Computed values

Ga2CrTeO8 in Cmmm, -1.2% biaxial strain in the (001) plane by HSE06 -> maximum local spin moment 2.111 Bohr magnetons
Mg4Mn3S6Se in R3m by SevenNet-0 (machine-learned potential) -> polycrystalline shear modulus in the Voigt-Reuss-Hill approximation 19.01 GPa, E_VRH 50.79 GPa, second-order elastic constant C11 80.87 GPa, second-order elastic constant C12 39.07 GPa, second-order elastic constant C13 33.53 GPa, second-order elastic constant C33 89.76 GPa
RaN2 in C2/c, (010) in-plane biaxial strain of +1.5% by r2SCAN -> theoretical band gap 0.00 eV
Mo3Pt5 in P4/mmm by BEEF-vdW -> formation energy -0.29 eV/atom
In8AlGaP6Sb4 in C2 by HSE06 -> theoretical band gap 0.59 eV
Zr3Pt4Sb4 in I-42m by PBEsol -> θ_D from the mean sound velocity 264.7 K
WRh2 in I4/mmm by PBEsol -> compression modulus 292 GPa
Ti5Ni6Al in Immm, on the lattice of Ti5Ru6Al by MACE-MPA-0 (machine-learned potential) -> polycrystalline shear modulus in the Voigt-Reuss-Hill approximation 26.19 GPa, E_VRH 72.51 GPa, Poisson's ratio (Voigt–Reuss–Hill average) 0.384, longitudinal wave speed c_L in a polycrystal 4.840 km s⁻¹, v_t (polycrystal) 2.099 km s⁻¹, θ_D from the mean sound velocity 290.2 K
TaVCo3Cu in R3m by r2SCAN+rVV10 -> theoretical band gap 0.00 eV
ThFe2Si2 in I4/mmm, uniaxial strain ∥ [100]: -1.2% by r2SCAN -> cell volume per atom 15.5 Å³ per atom
CoPt2Ni9 in P-3m1, +1% biaxial strain in the (0001) plane by SOGGA11 -> DOS within ~0.4 eV of E_F 1.543 states/eV per atom, spin polarization P close to the Fermi level -54.33 %, maximum local spin moment 1.799 Bohr magnetons
RuGaO4 in P21/c by r2SCAN -> DOS within ~0.4 eV of E_F 0.285 states/eV per atom, spin polarization P close to the Fermi level 20.06 %, maximum local spin moment 1.810 Bohr magnetons